First-principles data

Within r2SCAN+rVV10, O3 on the clean W-terminated WC(0001) surface (coverage 1.14 per nm², reacted: split into 3 × O (on W), 2 O-O bonds opened) is found to have a closest bonding distance of adsorbate O to surface W of 2.04 angstrom.